When the etch step (*NH)3SiF + HCl(g) → (*NH)2SiClF + *NH2 (HCl breaking the Si-N back bond; NH in place of three of the site's O neighbours) on silanol-terminated alpha-cristobalite SiO2 (101) surface, 4.9 OH nm⁻², all single silanols (1.63 nm² cell) is calculated with rev-vdW-DF2//r2SCAN+rVV10 (remark: r2SCAN+rVV10 missed its lab check on barriers; a higher saddle may lie on the way; the saddle covers only a later part of the step), the E_TS relative to the separated reactants is 0.26 eV.
When the breaking of the Si-N bond by F⁻(aq) in silicon nitride modeled as the cluster SiF3-N(SiH3)2 (2 further explicit waters, etchant at 1 mol/L, associative path) is calculated with PBE0-D3(BJ)/SMD//B3LYP-D4 (remark: this method missed its lab check; no saddle was found, so a constrained structure stands in for it), the ΔG_TS1 relative to the sum of the isolated reactants (Si–F bond making, T = 25 °C) is 34.3 kJ mol⁻¹.
When a Ga atom (bonded to 4 O; 3.11 Å from the defect) at an O vacancy holding one H (charge -1; as H on metal; the missing O was bonded to 2 Ga and 1 Zn; nearest metals Ga at 1.6 Å, Zn at 1.8 Å, Ga at 3.1 Å, Zn at 3.4 Å and Ga at 3.5 Å) in amorphous Ga-Zn-O with Ga:Zn = 2:1 is calculated with DFT-r2SCAN (remark: not checked against measurements; a learned potential made the glass; metals trap two of the electrons; without the cell's charged background, about 0.2 eV higher per unit of positive charge; with the core hole its sign may differ), the initial-state chemical shift of the Ga 1s binding energy from its mean in the defect-free film is -0.13 eV and the defect-induced initial-state shift in the Ga 1s binding energy of the same atom is 0.01 eV.
We ran DFT-r2SCAN on gallium at the Σ17 (530)[001] symmetric tilt boundary of bcc Mo (substituting for Mo 2.6 Å from the boundary plane, one solute atom per 0.87 nm²) (remark: this method missed its lab check) and found that its E_seg relative to a substitutional site in bulk Mo (negative if bound) is -0.08 eV.
We ran optB88-vdW on rev-vdW-DF2 geometries on an ordered monolayer of the phosphonic acid C18H39O3P (R-PO(OH)2 → RPO3H* + ½ H2, R = octadecyl) on bare (111)-oriented aluminum surface (4.15 molecules per nm², 2 per cell) (remark: this kind of calculation missed its lab check; such changes were mostly too negative; noisy by about 0.05 eV; a thicker slab binds a little more weakly) and found that its ΔΦ is -1.71 eV.
We ran transition-state theory on r2SCAN+rVV10 on the reaction O-H* + SiI4 → O-SiI3* + HI (first ligand exchange) on hydroxylated monoclinic HfO2(-111) surface bearing 2.3 terminal OH and 2.3 bridging OH per nm² (1.31 nm² cell) (remark: this method missed its lab check on barriers; a higher saddle may lie on the way; the reference surface relaxed to a lower form; the saddle may be that of another motion; the surface rearranged as it relaxed) and found that its lg k, k in s⁻¹, for barrier crossing from an intermediate at 100 °C is 5.1, its lg k, k in s⁻¹, for barrier crossing from an intermediate at 200 °C is 6.8, its lg k, k in s⁻¹, for barrier crossing from an intermediate at 300 °C is 7.9 and its lg k, k in s⁻¹, for barrier crossing from an intermediate at 400 °C is 8.7.
We ran DD-r2SCAN on a pair made of C in an interstitial position and a substitutional Pt impurity in Si (elemental silicon) (net spin 0 μB at charge 0 and 1 μB at charge -1, in a metastable form at charge -1) (remark: the same atoms are lower as another defect; the spin is unsure; such barriers missed their lab check, and real ones can be far lower) and found that its Marcus electron-capture barrier, q = 0 is 0.68 eV and its E_b (Marcus), hole capture, q = -1 is 1.80 eV.
We ran DFT-HSE06 on a pair made of substitutional Fe on the Ga site and substitutional Ca on the Ga site in beta-gallia (space group C2/m, #12) (charge -1, spin 5/2, on the Ga site with 6 O at a mean 2.00 Å and the Ga site with 6 O at a mean 2.00 Å, about C1 symmetry, nucleus: O with 2 Ga at 1.83 to 1.97 Å, 1 Fe at 2.07 Å and 1 Ca at 2.31 Å, 2.07 Å from the atom with the most spin) and found that its N_p↑ − N_p↓ in the atom's PAW sphere is 0.068 electrons.
We ran rev-vdW-DF2 on the reaction PtO(MeCp)* → Pt(MeCp)* + O* on Pt(111) (remark: this method puts whole depositions too far uphill; an adsorbate's ring lies on the surface, and has nearly left its metal) and found that its reaction energy relative to isolated adsorbed species, without coadsorbate interactions is -0.35 eV.
When a surface Ti atom (bonded to 5 O, and to N of the adsorbate; 1.2 Å below the adsorbate-free surface's top heavy atom; one of 2 alike) beside reacted Hf(NMe2)4 (split into C6H18HfN3 (on O and Ti) and C2H6N (on Ti)) on bare r-TiO2(110) (rutile phase) (coverage 0.87 per nm²) is calculated with r2SCAN+rVV10 (remark: other products may be lower), the minimum Ti–O bond length is 1.91 angstrom, the d_max(Ti–O) is 2.00 angstrom and the distance from surface Ti to the bonded N atom of the adsorbate is 2.21 angstrom.
We ran ωB97X-D3(BJ) on the gas-phase formation of WH2Cl3 and AlH2Cl from WHCl4 and AlH3 via ligand exchange and found that its W–Cl interatomic distance for the bond that reacts in the first reactant is 2.25 angstrom, its BO_Mayer(W–Cl) of the reacting bond in reactant 1 is 1.18, its first reactant's Hirshfeld charge on tungsten is 0.49 e, its length of the reacting Al–H bond in the second reactant is 1.59 angstrom, its BO_Mayer(Al–H) of the reacting bond in reactant 2 is 0.95 and its Hirshfeld charge of the aluminum atom in the second reactant is 0.49 e.
When substitutional Sc on the Al site in ordered In0.5Al0.5P (space group P-4m2, #115) is calculated with DFT-HSE06, the Sc–P nearest-neighbour bond length for charge 0 is 2.53 angstrom and the off-center displacement of Sc (charge state 0) is 0.01 angstrom.
When the reaction AlH3(N(CH3)3)* → AlH3* + N(CH3)3* on Al-terminated D023-ZrAl3(110) is calculated with r2SCAN+rVV10//rev-vdW-DF2 (remark: this method puts whole depositions too far uphill), the reaction energy relative to isolated adsorbed species, without coadsorbate interactions is -0.21 eV.
When the cleavage of the Si–O bond by HF in water for the Si(OH)2F-OSi(OH)3 cluster model of SiO2 (1 further explicit water, etchant at 1 mol/L, associative path) is calculated with B3LYP-D4/C-PCM (remark: this method missed its lab check), the free energy rise between the two structures that determine the ωB97M-V barrier (25 °C) is 65.1 kJ mol⁻¹.
We ran r2SCAN+rVV10 on a gain peak (mostly the umbrella of CH3 bonded to Si) in the infrared difference spectrum (after less before, reacting groups only, field normal to the surface, 20 cm-1 line width) of the step SiMe3(NMe2) → SiMe3* + NMe2* on Ru(0001) with hcp-site O at one-quarter-monolayer coverage in a (2×2) arrangement (1.0 nm² cell) (remark: such values missed their lab check in r2SCAN+rVV10; the product may have lower forms) and found that its harmonic frequency ω is 1265 cm-1.
We ran r2SCAN+rVV10//rev-vdW-DF2 on the elementary step Rh(acac)3* → Rh(acac)2* + acac* on Rh(111) with 3.2 C2H5 nm⁻² preadsorbed (1.57 nm² cell, acac: acetylacetonate) (remark: the same calculation in rev-vdW-DF2 missed its lab check on clean surfaces' barriers; the energy of spin polarization is rev-vdW-DF2's; any barrier to entering the layer is left out; DFT didn't follow the whole path; the slab's lower magnetic state isn't used) and found that its apparent activation energy relative to the gas-phase reactant is -0.85 eV.
When O bound to the Zr vacancy in ZrB2 (zirconium boride) (space group P6/mmm, #191) (O next to 2 B) is calculated with DFT-r2SCAN, the lowest of the three local vibrational mode energies of O (host atoms fixed) is 59 meV, the O LVM energy (middle of 3 modes, fixed host) is 65 meV and the ħω_max of the three O modes (fixed host) is 73 meV.
When the gas-phase abstraction Ru(C2H5)Cp(CO)2 + O → Ru(C2H4)Cp(CO)2 + OH is calculated with ωB97X-D3(BJ), the Hirshfeld charge q(Ru) in the first product is 0.32 e, the newly formed O–H bond distance in product 2 is 0.98 angstrom, the Mayer bond order of the new O-H bond in the second product is 0.99 and the q(O) (Hirshfeld, second product) is -0.17 e.
We ran PBE0-D3(BJ) on r2SCAN+rVV10 geometries on the reaction Si-O + H2 → Si-H + H-O of one molecule with one Si-O bond in amorphous phase of ZrSiO4 (at one 1.59 Å bond picked for a low transition state, with the attacked Si bonded to 4 O, and the leaving O to 1 Si and 1 Zr at an angle of 126° to the bond) (remark: a learned potential made the glass; the highest of 2 saddles; the attacked bond doesn't fully break) and found that its calculated transition-state band gap at Γ is 5.19 eV.
We ran r2SCAN+rVV10 on Janus monolayer TaOClBr of NbOI2 type with Cl on top and Br on the bottom (relaxed from a polar start) (remark: not checked against measurements; it has no polar well) and found that its distance between the top and bottom atomic planes is 4.08 angstrom and its ΔV (vacuum above minus vacuum below) is -0.435 V.
We ran RPBE-D3//r2SCAN+rVV10 on Si2H6 adsorbed on hydroxylated bixbyite In2O3(111), with 3.4 bridging OH per nm² (coverage 0.56 per nm², reacted: split into 2 × SiH3 (on O), 1 Si-Si bond opened) (remark: not checked against measurements; electrons probably enter the slab's conduction band, so it's sensitive to the cell and method; other products may be lower) and found that its reaction energy for chemisorption from the gas, with reaction at the surface (negative = exothermic) is -2.10 eV.
When an O atom (bonded to 2 Ga and 1 Zn; 3.21 Å from the defect) at an O vacancy with one H 3.7 Å away (charge -1; as H on metal; the missing O was bonded to 1 Ga and 3 Zn; the metals nearest to the vacant site are Ga at 1.3 Å, Ga at 1.7 Å, Zn at 2.3 Å, Zn at 3.3 Å and Zn at 3.4 Å) in amorphous oxide with a metal composition of In:Ga:Zn = 1:3:6 is calculated with DFT-r2SCAN (remark: such values missed their lab check; a learned potential made the glass; metals trap two of the electrons, and in HSE06 such forms are almost never as stable as charge +1), the ¹⁷O quadrupolar coupling constant C_Q is 4.40 MHz and the quadrupole asymmetry parameter η is 0.78.
When Ag (metallic silver) (space group Fm-3m, #225) (in tension along [211], other stresses relaxed) is calculated with DFT-PBEsol, the true tensile stress σ at ε = 1% is 0.95 GPa, the true tensile stress σ at ε = 2.5% is 2.28 GPa, the true tensile stress σ at ε = 5% is 4.28 GPa and the true tensile stress σ at ε = 7.5% is 5.86 GPa.
When Pt in an interstitial position in ferroelectric lithium metatantalate (space group R3c, #161) is calculated with DFT-HSE06 (remark: a lower state may be missing; a further charge may be stable; this method missed its lab check), the lowest stable net charge is -2 e.